DFT results

MnAgZn6 (P4/mmm) by r2SCAN → average atomic basin volume of manganese from Bader analysis 12.9 Å3, average atomic basin volume of silver from Bader analysis 17.6 Å3, average atomic basin volume of zinc from Bader analysis 14.1 Å3